Calculated properties

We ran r²SCAN on Ba3Cu2Al7 (space group R-3m) and found that its σ_abs/V for a small spherical nanoparticle in water at λ = 400–700 nm is 16 μm²/μm³ and its σ_abs/V for a small spherical nanoparticle in water at λ = 700–1350 nm is 4.9 μm²/μm³.